| Formula | Case | Theory | Remark | Result |
|---|---|---|---|---|
| Si(100)-(2×1), with one Br on each dimer atom | etch step (*Si)2(*SiBr)SiBr + Br2(g) → (*Si)2SiBr2 + *SiBr2 (Br2 breaking the Si-Si dimer bond), 1.18 nm² cell | HSE06-D3(BJ)//r2SCAN+rVV10 | r2SCAN+rVV10 missed its lab check on barriers; a ligand bridges two atoms, which the equation doesn't show; a lower path may exist | barrier height for the reverse reaction 0.79 eV |
| α-cristobalite SiO2(101) with 4.9 single silanols per nm² | reaction O-SiMe2(NMe2)* + MeOH → O-SiMe2(OMe)* + HNMe2 (co-reactant's ligand exchange; following O-H* + SiMe2(NMe2)2 → O-SiMe2(NMe2)* + HNMe2; the grafted Si is bonded to one O of the surface), 1.63 nm² cell | ωB97M-V//r2SCAN+rVV10 with a CCSD(T) cluster correction | r2SCAN+rVV10 missed its lab check on barriers; a higher saddle may lie on the way; the by-product is still bonded | reverse activation energy from the adsorbed products 0.21 eV |